* Hf₃TaS₆TeSe in Cm, no. 8: r2SCAN+rVV10 (remark: doubtful: it includes the strain energy of another functional's geometry) mixing enthalpy with respect to C2/m Hf₃TaS₆Se₂ and C2/m Hf₃TaS₆Te₂ 2.336 meV per atom